Computed values

When TeSe2O6 in P21/c is calculated with r²SCAN, the average distance d_avg from Te to the 6 nearest atoms is 2.157 Å.
We ran r²SCAN on Pb2HgSnTe3Se in Pm and found that its average distance d_avg from Te to the 6 nearest atoms is 3.229 Å and its average distance d_avg from Se to the 6 nearest atoms is 3.306 Å.
When SnGe5Se3Te2S in Cm is calculated with GGA-PBEsol, the average distance d_avg from Te to the 6 nearest atoms is 2.957 Å and the average distance d_avg from S to the 6 nearest atoms is 2.810 Å.
We ran r2SCAN+D3(BJ) on Mg4TeSeCl4 in C2/m and found that its average distance d_avg from Te to the 6 nearest atoms is 2.822 Å and its average distance d_avg from Se to the 6 nearest atoms is 2.748 Å.